Simulation summary

Q: What does MACE-MPA-0 (machine-learned potential) give for Cs4BaCaCl4IBr3 [Amm2]?
A: The highest Γ-point phonon frequency of the simulation cell is 242.2 cm^-1.

Q: What does SOGGA11-X give for Rb2InBiCl6 [R3]?
A: The calculated energy gap is 4.54 eV.

Task: estimate the PBEsol result for a (10-10) film of Hf₆CuTe₂ (about 13 Å thick (on the ordered crystal's own axes), with Zr for the outermost Hf).
Answer: spin polarization near the Fermi level -0.33 %

Task: estimate the r2SCAN+D3(BJ) result for a Ge atom occupying an As lattice site in CdSnPAs [I2₁2₁2₁, No. 24] (1 in 10).
Answer: energy of substitution 1.30 eV

Q: What does r2SCAN give for the (001) VCoSi surface [Pnma, No. 62] (6.8 Å film)?
A: The mean nearest-neighbor separation is 2.313 Å, the slab thickness between the outermost nuclei is 5.359 Å and the minimum atomic pair distance r_min is 2.234 Å.

Task: estimate the HISS result for a (001) film of Ta3Mo (about 11 Å thick ({332} on the underlying cubic axes), with W for the outermost Ta).
Answer: calculated energy gap 0.00 eV

Q: What does HSE03 give for Al substituting for Ni (site 2 of 4) in Ni7Zn3 [C2/m] (14.3% Al)?
A: The N(E) within ~0.4 eV of E_F is 0.342 states/eV per atom, the spin polarization near the Fermi level is -19.70 %, the net μ_spin per cell is 2.08 μB and the largest atomic spin magnetic moment is 0.787 μB.

Task: estimate the revTPSS result for a Hf atom occupying a Sc lattice site in ScNi₂ [Fd3̄m, No. 227] (1 in 8) (remark: doubtful: it includes the strain energy of another functional's geometry).
Answer: energy of substitution -0.01 eV

Task: estimate the HSE06 result for Lu3AlO6 [R-3].
Answer: calculated largest energy gap near the Fermi level 6.139 eV and calculated gap between the highest occupied and lowest unoccupied levels 6.139 eV

Q: What does r2SCAN+rVV10 give for a neutral vacant Cd site in CdOsF₆ [R3̄, No. 148] (32-atom cell, from the pure elements) (remark: doubtful: it includes the strain energy of another functional's geometry)?
A: The defect formation enthalpy ΔH_f is 1.80 eV.

Task: estimate the PBEsol result for the (110) surface of strontium pyroniobate (Sr₂Nb₂O₇) [C2/m, No. 12] (5.6 Å film).
Answer: calculated energy gap 3.95 eV
As measured, bulk Sr2Nb2O7 (layered perovskite, Cmc21) has a band gap of 3.9 eV.

Task: estimate the LDA result for the (11-20) surface of Cd2Zn2S3Se [R3m] (10.0 Å film).
Answer: ionization potential (IP) 5.94 eV

Task: estimate the r2SCAN result for Hf₃S₅Te [P31m, No. 157].
Answer: average electron effective mass 0.59 mₑ

Task: estimate the PBEsol result for a neutral vacant O site (next to 2 Al and 1 Nb) in aluminium niobate (AlNbO₄) [P2/c, No. 13] (48-atom cell, from the pure elements).
Answer: defect formation enthalpy ΔH_f 5.94 eV

Task: estimate the HSE06 result for the (100) surface of LaCN2F [Cmcm] (3.8 Å film) (remark: doubtful).
Answer: E_vac − E_CBM 2.62 eV

Q: What does AM05 give for Zn3SSe2 [Cc]?
A: The calculated energy gap is 1.44 eV.